Calculations on ScMo2Cr (P2/m) (+1% biaxial strain in the (100) plane) with DFT (PBEsol) yield a calculated band gap of 0.00 eV.

In experiments on TaN (Fm-3m), the band gap is 0 eV (NaCl type, a metal, no gap). With rVV10, we obtain for rock-salt tantalum(III) nitride a calculated band gap of 0.00 eV.

With hybrid DFT (HSE06), we obtain for rhombohedral BiSbTe3 (R3m) a calculated band gap of 0.32 eV.

With hybrid DFT (HSE06), we obtain for rhombohedral ordered Sn0.25Si0.75 (R3m) a calculated band gap of 0.73 eV.

With DFT (PBE), we obtain for orthorhombic CuAuCsBr3 (Ama2) a calculated band gap of 1.05 eV.

Calculations on half-Heusler PtScSb with DFT (PBEsol) yield a calculated band gap of 0.67 eV.

Calculations on CSiO4 (I-4) with DFT-LDA yield a calculated band gap of 6.72 eV.

With DFT (PBEsol), we obtain for Pd2RuIrGe2 (P-6m2) (on the lattice of Pd2RuNiGe2) a calculated band gap of 0.00 eV.

Experimentally, In0.5Ga0.5Sb (alloy, F-43m) has a band gap of 0.43 eV. With r2SCAN+D3(BJ), we obtain for monoclinic ordered In0.5Ga0.5Sb (Cm) a calculated band gap of 0.00 eV.

With DFT (PBE), we obtain for orthorhombic Ga3PSb2 (C222) a calculated band gap of 0.00 eV.

With hybrid DFT (HSE06), we obtain for In2GaPSb2 (P3m1) (on the lattice of In2GaAsSb2) a calculated band gap of 0.00 eV.

With hybrid DFT (HSE06), we obtain for tetragonal ordered AlAs0.5P0.5 (P-4m2) (ε_[110] = -0.5%, uniaxial) a calculated band gap of 2.05 eV.

As measured, ZnS (zinc blende, F-43m) has a band gap of 3.7 eV. With hybrid DFT (HSE06), we obtain for 15R-zinc(II) sulfide (initial space group R3m, form 2) a calculated band gap of 3.27 eV.

With DFT (PBEsol), we obtain for tetragonal Nb3Sr2BaO9 (P4/mmm) (+0.8% equibiaxial strain in (110)) a calculated band gap of 0.00 eV.

In experiments on SiO2 (phase not stated) at ambient pressure, the band gap is 8.95 eV. With HSE06+D4, we obtain for alpha-cristobalite silicon(IV) oxide (P = 6 GPa) a calculated band gap of 7.79 eV.

With TPSS, we obtain for orthorhombic ordered CdS0.5Se0.5 (I2_12_12_1) (-1% equibiaxial strain in (001)) a calculated band gap of 0.99 eV.